gaseous (3-aminopropyl)triethoxysilane (APTES), Si atom (bonded to 3 O and C), free molecule by RPBE ΔSCF on r²SCAN+rVV10 geometries => core-level Si 2p3/2 binding energy (from the vacuum level, calibrated to one measured line) 106.68 eV, core-level Si 2p3/2 binding-energy shift (relative to Si bonded to 4 H in gaseous SiH4) -0.42 eV
amorphous InGaZnO4, In atom (bonded to 5 O; 3.62 Å from the defect) at interstitial H (charge +1; as a hydroxyl; nearest metals In at 2.5 Å, In at 2.7 Å, In at 2.7 Å, Ga at 2.7 Å and Ga at 2.8 Å) by HSE06 on r²SCAN geometries (remark: such values missed their lab check, which had only other elements; a learned potential made the glass) => quadrupole coupling C_Q of ¹¹⁵In 214 MHz
one platinum atom on free-standing monolayer 1H-TaS₂ with oxygen in place of one sulfur of the upper face by rev-vdW-DF2 (remark: not checked against measurements) => barrier to pass through the sheet from where it lands (from above) 2.04 eV, barrier to pass through the sheet from where it lands (from below) 2.49 eV, barrier to pass through the sheet from its deepest site 2.50 eV
aqueous conversion of [Co(C3H2O4)2(H2O)2]²⁻ (octahedral, quartet, ligand bound by 4 carboxyl O) to [Co(C3H2O4)2(H2O)3]²⁻ (octahedral, quartet, ligand bound by 3 carboxyl O), balanced by liquid water; ligand, in any protonation state: malonate by LC-ωPBE-D3(BJ)/SMD//B3LYP-D4 with no outer waters (remark: not checked against measurements) => standard Gibbs energy change at 25 °C 21.4 kJ/mol
gas-phase reaction ZnClI → ZnCl + I by r²SCAN-D4//PBE0-D3(BJ) => bond dissociation enthalpy at 298 K 309.9 kJ/mol
C₂H₂(ads) → 2 CH(ads) on TiN(100) with N/Ti termination by r²SCAN+rVV10//rev-vdW-DF2 (remark: the same calculation in rev-vdW-DF2 missed its lab check) => activation barrier from the adsorbed reactant 1.57 eV, energy of the transition state relative to the gas-phase reactant 0.70 eV
SiO₂/Si₀.₇₅Ge₀.₂₅(110) strained to Si, Si dangling bond (backed by three Si, a centre of the Pb family) near the interface, 0.9 Å into the Si0.75Ge0.25 from interface 1, total charge 0, reaction: Si• + H2O → Si-OH + H by r²SCAN + transition-state theory with a kT/h prefactor (remark: one path at one site in one model; the bonds that change differ from those named; the released atom ends up bonded, not free; not checked against measurements) => log10 of the zero-point-corrected reverse rate per second (at 125 °C) 4.6, log10 of the zero-point-corrected reverse rate per second (at 400 °C) 8.2
bare W(110) slab, reaction Hf(NEtMe)4 → Hf(NEtMe)3* + NEtMe* (Hf(NEtMe)4 = tetrakis(ethylmethylamido)hafnium) at a full inhibitor layer of ethanol (bound by EtOH → C2H5O* + ½ H2; 6.7 per nm²), lateral cell area 1.48 nm², under 10 Pa of gas by transition-state theory on rev-vdW-DF2//r²SCAN+rVV10 (remark: not checked against measurements; from a constrained structure, not a true saddle; the final products' energy is unknown; the inhibitors move aside, over an unknown barrier; with estimated vibrations) => log10 of the net rate per site in s⁻¹, ignoring competing reactions (150 °C) -69.1, log10 of the net rate per site in s⁻¹, ignoring competing reactions (250 °C) -57.3, log10 of the net rate per site in s⁻¹, ignoring competing reactions (350 °C) -49.2
cyclo[CH(O)CHCHCHCH]* + * → cyclo[CCHCH(O)CHCH]* + H* over Mo(321) by harmonic transition-state theory on optB88-vdW//rev-vdW-DF2 (remark: the same calculation in rev-vdW-DF2 missed its lab check on barriers) => log10 of the forward rate constant in s⁻¹ (200 °C) 5.0, log10 of the forward rate constant in s⁻¹ (300 °C) 6.4, log10 of the forward rate constant in s⁻¹ (400 °C) 7.4, log10 of the backward rate constant in s⁻¹ (300 °C, per site at unit coverages) 4.3
hydroxylated (-111)-oriented monoclinic HfO₂ surface with 2.3 × 10¹⁴ terminal and 2.3 × 10¹⁴ bridging OH per cm², band of the bend of OH bonded to two Hf (mixed with the Hf-O stretch of OH bonded to two Hf; the 5th highest in wavenumber of 5 such; one mode per cell) at the reacting site after the step (O)2HfCl2* + H2O → (O)2HfCl(OH)* + HCl (earlier: HfCl4 binds at O-H and loses Cl as HCl, then the grafted group loses Cl as HCl to another O-H), cell area 1.3 nm² by PBEsol (remark: such values missed their lab check in r2SCAN+rVV10; the product may have lower forms) => harmonic wavenumber 596 cm-1
reaction Ni(iPr-amd)2* → Ni(CH3CH(CH2)NC(CH3)NCH(CH3)CH3)(iPr-amd)* + H* on Al/Ni-terminated NiAl(110), iPr-amd: N,N'-diisopropylacetamidinate by r²SCAN+rVV10//rev-vdW-DF2 (remark: the same calculation in rev-vdW-DF2 missed its lab check) => activation barrier from the adsorbed reactant 0.77 eV, energy of the transition state relative to the gas-phase reactant -1.46 eV
the gas-phase dissociative ionization e⁻ + MoF3Cl → MoF3⁺ + Cl + 2 e⁻ by B2GP-PLYP-D3(BJ)//ωB97X-D3(BJ) (remark: not checked against measurements) => thermochemical threshold energy at 0 K 12.80 eV
the reaction H2O* → OH* + H* on Ru(0001) precovered with 1.3 PhEt per nm², 1.59 nm² cell, PhEt: ethylbenzene by harmonic transition-state theory on optB88-vdW//rev-vdW-DF2 (remark: the same calculation in rev-vdW-DF2 missed its lab check on clean surfaces' barriers; any barrier to entering the layer is left out) => log10 of the reaction probability per collision from the gas (300 °C, if the layer doesn't block it) -2.2
fully OH-passivated Si(111) (one group on each first-layer atom), band of the torsion of OH bonded to Si (mixed with the motion of the slab's own bonds; 6 modes per cell), cell area 1.2 nm² by rev-vdW-DF2 (remark: an idealized termination) => harmonic wavenumber (intensity-weighted mean) 321 cm-1
[Pt(NH₃)(OH)(H₂O)₂]+ in water, S = 0 state in square-planar geometry by B3LYP-D4/C-PCM with no outer waters => O-H bond length of the most positive H 0.974 Å, zero-point energy 271.6 kJ/mol, coordination number of Pt 4
a-SiO₂ with 4.1 OH/nm², reaction O-SiH(NMe2)2* + H2O → O-SiH(NMe2)(OH)* + HNMe2 (co-reactant's ligand exchange; following O-H* + SiH(NMe2)3 → O-SiH(NMe2)2* + HNMe2; the grafted Si is bonded to one O of the surface), 1.45 nm² surface cell by HSE06-D3(BJ)//r²SCAN+rVV10 (remark: r2SCAN+rVV10 missed its lab check on barriers; a higher saddle may lie on the way; one patch of a glass that a learned potential made; the by-product is still bonded) => reverse barrier (from the adsorbed products) 0.46 eV